DFT results

compound; space group; theory; result
Ca3Au8Al3; C2/m; r2SCAN meta-GGA; "plasma frequency 4.20 eV; rms Fermi velocity 6.06 ×10⁵ m/s; resistivity times mean free path 18.3 ×10⁻¹⁶ Ω m²; lowest plasma frequency 3.50 eV; highest plasma frequency 5.05 eV; resistivity times mean free path along best axis 13.3 ×10⁻¹⁶ Ω m²"
MnRhAs6; C2/m; r2SCAN meta-GGA; "plasma frequency 2.27 eV; rms Fermi velocity 3.68 ×10⁵ m/s; resistivity times mean free path 38.0 ×10⁻¹⁶ Ω m²; lowest plasma frequency 2.20 eV; highest plasma frequency 2.34 eV; resistivity times mean free path along best axis 36.2 ×10⁻¹⁶ Ω m²"
BaPd3Sn2; P6/mmm; r2SCAN meta-GGA; "plasma frequency 4.50 eV; rms Fermi velocity 5.18 ×10⁵ m/s; resistivity times mean free path 15.8 ×10⁻¹⁶ Ω m²; lowest plasma frequency 3.41 eV; highest plasma frequency 6.13 eV; resistivity times mean free path along best axis 11.1 ×10⁻¹⁶ Ω m²"
TaW; Cm; r2SCAN meta-GGA; "plasma frequency 6.45 eV; rms Fermi velocity 6.31 ×10⁵ m/s; resistivity times mean free path 8.14 ×10⁻¹⁶ Ω m²; lowest plasma frequency 5.25 eV; highest plasma frequency 7.00 eV; resistivity times mean free path along best axis 6.86 ×10⁻¹⁶ Ω m²"
YSc2Te4; C2/m; r2SCAN+rVV10; "plasma frequency 1.94 eV; rms Fermi velocity 2.92 ×10⁵ m/s; resistivity times mean free path 41.4 ×10⁻¹⁶ Ω m²; lowest plasma frequency 1.10 eV; highest plasma frequency 2.52 eV; resistivity times mean free path along best axis 28.0 ×10⁻¹⁶ Ω m²"
Y4GeAsTe2; P2/m; r2SCAN+rVV10; "plasma frequency 3.50 eV; rms Fermi velocity 6.99 ×10⁵ m/s; resistivity times mean free path 28.5 ×10⁻¹⁶ Ω m²; lowest plasma frequency 3.16 eV; highest plasma frequency 3.69 eV; resistivity times mean free path along best axis 26.4 ×10⁻¹⁶ Ω m²"
Ta₅Se₂; #139; r2SCAN+rVV10; "plasma frequency 3.72 eV; rms Fermi velocity 4.09 ×10⁵ m/s; resistivity times mean free path 15.7 ×10⁻¹⁶ Ω m²; lowest plasma frequency 2.17 eV; highest plasma frequency 4.29 eV; resistivity times mean free path along best axis 11.9 ×10⁻¹⁶ Ω m²"
Au₃Sb₂; #164; r2SCAN meta-GGA; "plasma frequency 6.74 eV; rms Fermi velocity 9.12 ×10⁵ m/s; resistivity times mean free path 10.3 ×10⁻¹⁶ Ω m²; lowest plasma frequency 6.03 eV; highest plasma frequency 7.08 eV; resistivity times mean free path along best axis 9.58 ×10⁻¹⁶ Ω m²"
TiNbCrMn; #216; r2SCAN meta-GGA; "plasma frequency 5.50 eV; rms Fermi velocity 4.20 ×10⁵ m/s; resistivity times mean free path 7.31 ×10⁻¹⁶ Ω m²; spin polarisation of current -46 %"
HfTi₄Rh₅; #123; r2SCAN meta-GGA; "plasma frequency 4.24 eV; rms Fermi velocity 3.11 ×10⁵ m/s; resistivity times mean free path 9.22 ×10⁻¹⁶ Ω m²; lowest plasma frequency 2.72 eV; highest plasma frequency 4.83 eV; resistivity times mean free path along best axis 7.22 ×10⁻¹⁶ Ω m²"
HfReSi; P-62m; r2SCAN meta-GGA; "plasma frequency 2.36 eV; rms Fermi velocity 3.95 ×10⁵ m/s; resistivity times mean free path 36.5 ×10⁻¹⁶ Ω m²; lowest plasma frequency 1.80 eV; highest plasma frequency 3.19 eV; resistivity times mean free path along best axis 20.1 ×10⁻¹⁶ Ω m²"
VNi₁₄Zn; #123; r2SCAN meta-GGA; "plasma frequency 3.48 eV; rms Fermi velocity 2.26 ×10⁵ m/s; resistivity times mean free path 12.1 ×10⁻¹⁶ Ω m²; lowest plasma frequency 2.93 eV; highest plasma frequency 3.72 eV; resistivity times mean free path along best axis 11.5 ×10⁻¹⁶ Ω m²"